Crystal	Space group	System	Theory	Remark	Result
ordered PbSe₀.₈Te₀.₂	I4/mmm	(1 1 0) face, 12.4 Å film	PET-OMat-S (machine-learned potential)	-	E_surf 0.11 J/m2
Mo₄NbSSe₉	Cm	2D sheet, 2 layers	r2SCAN+D3(BJ)	-	average distance from each atom to its closest neighbor 2.498 angstrom; vertical distance between the top and bottom atoms 9.705 angstrom; mean interlayer d-spacing 6.331 angstrom
PtZr₂Si₂	P4/mbm	-	PET-OMat-S (machine-learned potential)	without LO-TO splitting	top zone-centre optical mode 442 cm^-1
AlRu₄Ta₃	P4/mmm	-	rSCAN	-	average DOS within approximately ±0.4 eV of the Fermi level 0.537 states/eV per atom
Sc4GaAl2N7	Cm	neutral Sc vacancy (site 1 of 4), 28-atom cell	HSEsol	doubtful	total spin moment per cell 0.250 μ_B; largest single-site spin moment (m_max) 0.363 μ_B
Zn₂Mg₂Sr	I4/mmm	(1 0 0) face, 11.0 Å film	r2SCAN	-	theoretical bandgap 0.00 eV
InRh₂Si	P4/mmm	-	PBEsol	-	average DOS within approximately ±0.4 eV of the Fermi level 0.337 states/eV per atom
Ir₃CrLa₂P₄	P4̄m2	neutral vacant lanthanum site, 30-atom cell	HSE06	not the ground state; doubtful	total spin moment per cell 8.262 μ_B
RuCs₂O₂Cl₄	I4/mmm	(1 0 0) face, 7.2 Å film	HSE06	-	theoretical direct band gap 3.229 eV
Zn₂SbPI₂	Pm	-	PBE0	-	absorption edge at α = 10 μm⁻¹ 3.098 eV; R(589 nm) 21.32 %; optical constant n at 589 nm 2.712; imaginary refractive index (589 nm) 0.096; optical constant n at 193 nm 2.073; imaginary refractive index (193 nm) 2.202
VMg₄O₅	I4/m	-	r2SCAN	not the ground state	average volume per atom 9.5 Å^3/atom
RhPt2CuAl8	P422	-	PBEsol	-	average DOS within approximately ±0.4 eV of the Fermi level 0.410 states/eV per atom
RhTe₆Cl₃	R3̄c	neutral native tellurium interstitial, 40-atom cell	RS-DDH	-	theoretical max. energy gap near E_F 1.535 eV; theoretical energy of the lowest unoccupied state relative to the highest occupied state 1.535 eV
Sc₆Mg₂N	Fm3̄m	(1 1 1) face, 5.2 Å film	r2SCAN	-	theoretical bandgap 0.00 eV
HfTa4Nb2C7	C2/m	neutral Ta vacancy (site 2 of 2), 28-atom cell	r2SCAN	-	average DOS within approximately ±0.4 eV of the Fermi level 0.248 states/eV per atom
CoAgAl2	P-3m1	(10-10) surface, 9.8 Å film	PBEsol+SOC	doubtful: it includes the strain energy of another functional's geometry	E_surf 1.11 J/m2
Cd2Zn3Se5	I-4m2	Cu substituting for Zn (site 1 of 2), 1 in 9	HSE06	doubtful: it includes the strain energy of another functional's geometry	substitution energy 2.11 eV
Cu₃Ti₅	P4/mmm	neutral antisite titanium on the copper sublattice (site 2 of 2), 32-atom cell	LDA	-	average DOS within approximately ±0.4 eV of the Fermi level 1.005 states/eV per atom
GaTi₂C	R3̄m	(112̄0) face, 7.6 Å film	MS1	-	average DOS within approximately ±0.2 eV of the Fermi level 0.650 states/eV per atom
ordered Cd₀.₂₅Zn₀.₇₅Te	Cm	(0 1 0) face, 10.9 Å film	PBEsol	-	E_surf 0.30 J/m2
C14 TiCr2	P63/mmc	Pd substituting for Cr (6-fold site), 1 in 24	PBEsol	-	average DOS within approximately ±0.4 eV of the Fermi level 0.832 states/eV per atom
Tl₅F₃Br₂	C2/m	substitutional chlorine impurity at the fluorine site (4-fold site), 1 in 9	DSH	-	theoretical max. energy gap near E_F 3.467 eV; theoretical energy of the lowest unoccupied state relative to the highest occupied state 3.467 eV
1T-palladium ditelluride	-	substitutional chromium impurity at the palladium site, 1 in 9	HISS	-	average DOS within approximately ±0.4 eV of the Fermi level 0.312 states/eV per atom; spin polarization around the Fermi energy 5.24 %; total spin moment per cell 3.121 μ_B; largest single-site spin moment (m_max) 3.486 μ_B
ordered CuAlS₁.₅Te₀.₅	C2	substitutional antimony impurity at the tellurium site, 1 in 4	LDA	doubtful	total spin moment per cell 0.000 μ_B; largest single-site spin moment (m_max) 0.000 μ_B